Simulation summary

We ran PBE+D3(BJ) on VZrSe2Te2 [Pm] and found that its formation energy is -0.8 eV per atom. When InCuAg2Au [R3m] is calculated with SevenNet-l3i5 (machine-learned potential), the formation energy is 0.0 eV per atom. We ran LDA on SnGe2SiO8 [Pmmn] (remark: doubtful: it includes the strain energy of another functional's geometry) and found that its formation energy is -2.3 eV per atom. When lanthanum yttrium oxide [P-3m1] is calculated with GGA-PBE (remark: doubtful: it includes the strain energy of another functional's geometry), the formation energy is -3.4 eV per atom.